compound & space group & case & theory & remark & result & measured \\
\hline
KNaTeBr$_{6}$ & P312 & uniaxial ε_[11-20] = +1%, ε$_{⊥}$ = 0 & PET-OMat-S (machine-learned potential) & - & energy relative to the unstrained cell 0.198 meV/atom; uniaxial stress, positive in tension 0.158 GPa & - \\
Hf$_{4}$TaW$_{3}$Si$_{4}$ & I-42m & biaxial ε$_{∥}$ = -1.5%, (001) plane & GGA-PBEsol & - & strain normal to the (001) plane 0.806 % & - \\
Pd4Au & C2/m & - & GGA-PBEsol & doubtful: it relaxed to a cell whose proportions differ from the given one's by over 8% & lowest optical phonon at the zone centre (negative if imaginary) 48.55 cm⁻¹ & - \\
CuO & Pnma & - & r²SCAN+D3(BJ) & - & density 6.717 g/cm³; mean distance to the nearest neighbour 1.935 Å; lattice constant a 6.087 Å; lattice constant b 3.883 Å; lattice constant c 3.328 Å; mean distance from the Cu site to its 2 nearest neighbours 1.940 Å & CuO (tenorite, C2/c): density = 6450 kg/m³ \\
PtMnTe$_{4}$ & P2/m & - & rVV10 & not the ground state & volume 26.8 Å³ per atom & - \\
Hf$_{2}$SnSTe$_{5}$ & Cm & - & mTASK & - & calculated band gap 0.00 eV & - \\
CaLaZnIn & F-43m & - & r²SCAN & - & density of states within about 0.2 eV of the Fermi level 0.451 states/eV per atom; mean Fermi velocity 4.859 10⁵ m/s; Drude plasma energy (mean over directions) 3.361 eV; resistivity times mean free path, ρλ (mean over directions) 26.73 10⁻¹⁶ Ω m² & - \\
NaSbSe$_{2}$ & R-3m & (11-20) in-plane biaxial strain of +1.5%, no out-of-plane cell relaxation & PET-OMat-S (machine-learned potential) & - & energy relative to the unstrained cell 2.928 meV/atom; mean in-plane stress, positive in tension 1.136 GPa & - \\